Calculated properties

At the r²SCAN+rVV10 level, HgIn2Te2 (P21/m) shows an E_form of -0.27 eV atom⁻¹. At the r²SCAN+rVV10 level, AlPO4 (I-4) shows an E_form of -2.87 eV atom⁻¹. Experimentally, AlPO4 (phase not stated) has a formation enthalpy of -1733 kJ/mol (298 K). According to r²SCAN+rVV10, La2MoO6 (I-42m) has an E_form of -3.12 eV atom⁻¹. According to r²SCAN, Y3PtAl3Ge2 (P-62m) has an E_form of -0.98 eV atom⁻¹. According to r²SCAN, PrMg8Zn4 (I4/mmm) has an E_form of -0.17 eV atom⁻¹. According to r²SCAN+D4, skippenite (Bi2TeSe2) (R-3m) has an E_form of -0.35 eV atom⁻¹. Measurements on it find a formation enthalpy of -128 kJ/mol. According to r²SCAN, Zr₂V₃Si₄ (P2₁/c) has an E_form of -0.83 eV atom⁻¹. At the r²SCAN level, In3AlN4 (Cm) shows an E_form of -0.41 eV atom⁻¹. At the r²SCAN level, LiCuSnO4 (C2/m) shows an E_form of -1.47 eV atom⁻¹. According to GGA-PBEsol, beta-dibarium titanate has an E_form of -3.09 eV atom⁻¹. When Ba2TiO4 (P21/c) is measured, the formation enthalpy is -2233.4 kJ/mol, or -3.3068 eV/atom (monoclinic, 298 K). At the r²SCAN level, La₃Hg (P6₃/mmc) shows an E_form of -0.26 eV atom⁻¹. At the r²SCAN+rVV10 level, Ni₄Be₃Ge (P4/mmm) shows an E_form of -0.36 eV atom⁻¹. According to HSE, SrHgO₂ (R-3m) has an E_form of -1.72 eV atom⁻¹. According to r²SCANh, TlLu7Ta8O32 (C2) has an E_form of -3.37 eV atom⁻¹. According to r²SCAN, ordered CdTe₀.₂Se₀.₈ (R3m) has an E_form of -0.71 eV atom⁻¹. At the r²SCAN+rVV10 level, MgTeO₄ (P2₁/c) shows an E_form of -1.84 eV atom⁻¹. At the GGA-PBEsol level, disodium trititanate (P2₁/m) shows an E_form of -2.83 eV atom⁻¹. In the lab, it shows a formation enthalpy of -3489.5 kJ/mol, or -3.0138 eV/atom (298 K). According to r²SCAN, Sc₃Hf₃N₅ (Cm) has an E_form of -1.93 eV atom⁻¹. According to HSE, wolframite-type magnesium molybdate (P2/c) has an E_form of -2.28 eV atom⁻¹. As measured, MgMoO4 (C2/m) has a formation enthalpy of -1401.2 kJ/mol (298 K). According to r²SCAN, Cu₄InSn (F-43m) (non-spin-polarized) has an E_form of 0.04 eV atom⁻¹. At the r²SCAN level, alpha-strontium metatantalate shows an E_form of -3.30 eV atom⁻¹. According to HSE06+D3, K₂ZrI₆ (R-3) has an E_form of -1.33 eV atom⁻¹. At the r²SCAN+rVV10 level, BaMgCdSe₃ (Cmcm) shows an E_form of -1.47 eV atom⁻¹. According to r²SCAN+rVV10, Pb₃₁VSe₃₂ (I4/mmm) has an E_form of -0.67 eV atom⁻¹.